DFT results

[r2SCAN] Be impurity at the coincidence interface of (111)-oriented Cu and (0001)-oriented Ru, most stable site, one solute atom per 0.72 nm², matched at 13:12 surface cells, rotated by 16.1°, Ru strained by -2.7% and -2.7% (remark: an idealized interface, with no sites tried inside the Ru): distance from the Be solute to the nearest Cu atom = 2.33 angstrom, distance from the Be solute to the nearest Ru atom = 2.43 angstrom, Bader charge on the Be solute atom = 1.38 e, Voronoi volume of the Be solute = 11.6 Å³